Calculated properties

According to PET-OMat-S (machine-learned potential), rhombohedral GaAl6P2As5 (space group R3m) has a lowest optical phonon at the zone centre (negative if imaginary) of 39.49 cm⁻¹. According to GGA-PBEsol, rhombohedral HfSeH2 (space group R3m) has a lowest optical phonon at the zone centre (negative if imaginary) of 171.0 cm⁻¹.